atomic Cl on unsupported 1L MoS₂ (coverage 0.72 per nm²) was studied in r2SCAN+rVV10, where its shortest interfacial Cl-S bond, adsorbate Cl to substrate S equals 2.41 angstrom.